Calculated properties

At the harmonic transition-state theory on r2SCAN+rVV10//rev-vdW-DF2 level, the fragmentation CHOH(a) → CH(a) + OH(a) on (101̄1)-oriented ε-TaN with nitrogen termination (remark: the same calculation in rev-vdW-DF2 missed its lab check on barriers) shows a base-10 logarithm of the forward reaction rate constant in s⁻¹ at 200 °C of 12.9, a base-10 logarithm of the forward reaction rate constant in s⁻¹ at 300 °C of 13.0, a base-10 logarithm of the forward reaction rate constant in s⁻¹ at 400 °C of 13.0 and a log10 of the site-normalized backward rate constant in s⁻¹ at unit coverages, 300 °C of -9.6.
At the harmonic transition-state theory on RPBE//rev-vdW-DF2 level, the bond scission of adsorbed CH₂CC that gives CHCC* and H* on ruthenium (101̄5) shows a base-10 logarithm of the forward reaction rate constant in s⁻¹ at 200 °C of 4.9, a base-10 logarithm of the forward reaction rate constant in s⁻¹ at 300 °C of 6.4, a base-10 logarithm of the forward reaction rate constant in s⁻¹ at 400 °C of 7.5 and a log10 of the site-normalized backward rate constant in s⁻¹ at unit coverages, 300 °C of 6.8.
According to harmonic transition-state theory on rev-vdW-DF2, the reaction SiF3* → SiF2* + F* on Ru/Si-terminated CsCl-type RuSi(110) (remark: this method missed its lab check on barriers) has a base-10 logarithm of the forward reaction rate constant in s⁻¹ at 200 °C of 3.4, a base-10 logarithm of the forward reaction rate constant in s⁻¹ at 300 °C of 5.0, a base-10 logarithm of the forward reaction rate constant in s⁻¹ at 400 °C of 6.2 and a log10 of the site-normalized backward rate constant in s⁻¹ at unit coverages, 300 °C of 10.2.
At the harmonic transition-state theory on RPBE//rev-vdW-DF2 level, the reaction Ni(CH₂CCH₂)* → Ni* + CH₂CCH₂* on Si-terminated NiSi₂(111) (remark: the saddle has no imaginary mode on a rigid slab) shows a base-10 logarithm of the forward reaction rate constant in s⁻¹ at 200 °C of 11.4, a base-10 logarithm of the forward reaction rate constant in s⁻¹ at 300 °C of 11.6, a base-10 logarithm of the forward reaction rate constant in s⁻¹ at 400 °C of 11.8 and a log10 of the site-normalized backward rate constant in s⁻¹ at unit coverages, 300 °C of 9.5.
According to harmonic transition-state theory on RPBE//rev-vdW-DF2, the reaction Ir(C2H4)(Cp)* → Ir(C2H4)* + (Cp)* on Al/Ir-terminated IrAl(110) has a base-10 logarithm of the forward reaction rate constant in s⁻¹ at 200 °C of 6.6, a base-10 logarithm of the forward reaction rate constant in s⁻¹ at 300 °C of 7.7, a base-10 logarithm of the forward reaction rate constant in s⁻¹ at 400 °C of 8.5 and a log10 of the site-normalized backward rate constant in s⁻¹ at unit coverages, 300 °C of 5.2.
At the harmonic transition-state theory on r2SCAN+rVV10//rev-vdW-DF2 level, O₂* dissociation to 2 O* on CO/Rh(111) at a coverage of 6.0 CO/nm² (supercell area of 1.01 nm²) (remark: the same calculation in rev-vdW-DF2 missed its lab check on clean surfaces' barriers; the slab's lower magnetic state isn't used) shows a base-10 logarithm of the forward reaction rate constant in s⁻¹ at 200 °C of 10.6, a base-10 logarithm of the forward reaction rate constant in s⁻¹ at 300 °C of 11.0, a base-10 logarithm of the forward reaction rate constant in s⁻¹ at 400 °C of 11.3 and a log10 of the site-normalized backward rate constant in s⁻¹ at unit coverages, 300 °C of -9.9.
According to harmonic transition-state theory on RPBE//rev-vdW-DF2, Ti(NH₂)Cl₄* → Ti(HCl)(NH)Cl₃* on N/Ti-terminated TiN(100) has a base-10 logarithm of the forward reaction rate constant in s⁻¹ at 200 °C of 1.3, a base-10 logarithm of the forward reaction rate constant in s⁻¹ at 300 °C of 3.5, a base-10 logarithm of the forward reaction rate constant in s⁻¹ at 400 °C of 5.1 and a base-10 logarithm of the reverse reaction rate constant in s⁻¹ at 300 °C of 11.6.
At the harmonic transition-state theory on rev-vdW-DF2 level, the bond scission of adsorbed CHCHCHC that gives CCHCHC* and H* on molybdenum (110) (remark: this method missed its lab check on barriers) shows a base-10 logarithm of the forward reaction rate constant in s⁻¹ at 200 °C of 7.4, a base-10 logarithm of the forward reaction rate constant in s⁻¹ at 300 °C of 8.5, a base-10 logarithm of the forward reaction rate constant in s⁻¹ at 400 °C of 9.2 and a log10 of the site-normalized backward rate constant in s⁻¹ at unit coverages, 300 °C of 4.9.